Computed values

| formula | symmetry | system | theory | result |
|---|---|---|---|---|
| LiCrSi2O6 pyroxene | C2/c, No. 15 | ion: Li, by: vacancy | the learned potential PET-OMat (on structures that it relaxed and DFT didn't) | lithium vacancy migration energy Em (machine-learning interatomic potential) 1.52 eV; ML-potential V_Li diffusion barrier E_mig for transport in all three directions 2.06 eV |
| LiCrGeO4 | Pmc21, No. 26 | ion: Li, by: vacancy | the learned potential PET-OMat (on structures that it relaxed and DFT didn't) | lithium vacancy migration energy Em (machine-learning interatomic potential) 0.06 eV |